According to DFT-PBEsol, Li2PdS2 in Cmc2_1 has a formation enthalpy of -0.93 eV per atom. According to rSCAN, RuCu3Al8 in C222 (remark: doubtful: it includes the strain energy of another functional's geometry) has a formation enthalpy of -0.24 eV per atom. At the RPA@r2SCAN level, Nb2Pt3 in Immm shows a formation enthalpy of -0.70 eV per atom. According to SevenNet-0 (machine-learned potential), MnPtTe in R3m has a formation enthalpy of -0.23 eV per atom. According to SevenNet-l3i5 (machine-learned potential), Al4GeO4 in Cmc2_1 has a formation enthalpy of -2.06 eV per atom. According to PET-OMat-S (machine-learned potential), Ta5Ga2C3 in R-3m has a formation enthalpy of -0.58 eV per atom. According to hybrid DFT (HSE06), Ru4CuGa5 in P4/mmm (remark: doubtful: it includes the strain energy of another functional's geometry) has a formation enthalpy of -0.41 eV per atom. According to DFT (r2SCAN), SnHgSeTe in I-4m2 (remark: doubtful: it includes the strain energy of another functional's geometry) has a formation enthalpy of -0.20 eV per atom.